Y3ScO6 (R-3), Sr substituting for Sc (site 2 of 2), 1 in 4
functional: r²SCAN
computed maximum gap around the Fermi energy: 4.936 eV
computed electronic gap between occupied and empty levels: 0.000 eV

Pt3Ir (P4/nmm), (100) facet, 4.1 Å thick film
functional: HSEsol
remark: doubtful: it includes the strain energy of another functional's geometry
surface energy per unit area: 2.67 J/m^2

In2AgNiPd (P3m1)
functional: r²SCAN
electronic DOS in a window of about ±0.4 eV centered on the Fermi energy: 0.485 states/eV per atom

NiIrScMg (F-43m), Pt_Ir, substitution level 1/8
functional: r²SCAN
lattice parameter along the a axis: 6.252 Å
average distance from the dopant site to its 8 nearest neighbors: 2.727 Å
volume change per atom: 0.418 %

GaCrTaC (P-3m1), (11-20) facet, 6.0 Å thick film
functional: r²SCAN
surface energy per unit area: 2.20 J/m^2

Cs2CoSiO4 (Cmc21), Al substituting for Si, 1 in 4
functional: r²SCAN+rVV10
net μ_spin per cell: 13 μB
highest spin moment of any atom: 2.658 μB

Cd6TeS4Se (Cm)
functional: r²SCAN
energy of mixing ΔE_mix (reference states: Cd6S5Se and Cd6Te5Se, both in space group Cm): 18.88 meV/atom

BiIn3Sb2Te9 (P1), neutral Te vacancy (site 3 of 9), 30-atom cell, from the pure elements
functional: r²SCAN+rVV10
remark: doubtful: it includes the strain energy of another functional's geometry
formation energy: 1.71 eV

V (Im-3m), Co substituting for V, 3.12% Co
functional: HSE
electronic DOS in a window of about ±0.4 eV centered on the Fermi energy: 1.141 states/eV per atom

IrWO6 (Fm-3m)
functional: BEEF-vdW
electronic DOS in a window of about ±0.4 eV centered on the Fermi energy: 0.528 states/eV per atom

ordered Ge2.75Si0.25C (Pm), neutral V_Ge (site 7 of 11), relative to the pure elements, supercell of 48 atoms
functional: r²SCAN
remark: doubtful
formation energy: 0.35 eV

SnAl4La2Si3 (Amm2)
functional: HSE12s+SOC
V/N: 20.6 Å³/atom

CaIrSn3 (I4mm), neutral H interstitial, 25-atom cell
functional: r²SCAN+SOC
electronic DOS in a window of about ±0.4 eV centered on the Fermi energy: 0.341 states/eV per atom

Au3InSb2 (I4/mmm), (001) surface, 8.6 Å film
functional: GGA-PBEsol
surface energy per unit area: 0.32 J/m^2

Sn2Ti2Sc2O (I4/mmm), Cl_O, substitution level 1/5
functional: r²SCAN
electronic DOS in a window of about ±0.4 eV centered on the Fermi energy: 0.812 states/eV per atom

Zn8Ag2Ir (Immm)
functional: GGA-PBEsol
V/N: 14.6 Å³/atom

LaAl2Ge2, (11-20) film, about 8 Å thick, with Y for the outermost La
functional: HSE
work function Φ: 3.84 eV

HfTaSi (Ima2)
functional: r²SCAN
V/N: 17.1 Å³/atom

Mo3TaS7Te (P3m1)
functional: rMS-RPBEl
electronic DOS in a window of about ±0.4 eV centered on the Fermi energy: 0.241 states/eV per atom

CoPSe (P21/c)
functional: PET-OMat-S (machine-learned potential)
B_0: 134 GPa

AlCaGeO4F (C2/c)
functional: HSE
V/N: 11.5 Å³/atom

Ca3LaY3Te8 (R-3m), neutral Te-on-Ca antisite, 30-atom cell, from the pure elements
functional: LDA
remark: doubtful: the cell, or its vacuum, may be too small for this result
formation energy: 3.50 eV

La2Rh2Pd (Immm), (100) surface, 6.9 Å film
functional: HSE
computed bandgap energy: 0.00 eV

Fe4TaHf5 (P4/mmm), (110) facet, 6.6 Å thick film
functional: GGA-PBEsol
electronic DOS in a window of about ±0.2 eV centered on the Fermi energy: 1.074 states/eV per atom
spin polarization near the Fermi level: -31.63 %
highest spin moment of any atom: 0.958 μB